Computed values

1. RbZnBrCl2 in Pnma: HSE06 calculated band gap 5.10 eV
2. cubic AcAs in No. 225: HSE06 calculated band gap 0.44 eV
3. rhombohedral SnSrSe2 in No. 166: r2SCAN calculated band gap 1.37 eV
4. CsBaVO4 in Pnma: HSE06 calculated band gap 5.65 eV
5. Mn3B4 in Immm: r2SCAN calculated band gap 0.00 eV [observed: band gap = 0 eV (metallic, no gap)]
6. hexagonal cuprous sulfide in No. 178: HSE06 calculated band gap 1.16 eV [observed: Cu2S (P21/c): band gap = 1.2 eV (indirect)]
7. O3-VNaS2 in No. 166: HSE06 calculated band gap 1.33 eV
8. HfReSi in P-62m: r2SCAN calculated band gap 0.00 eV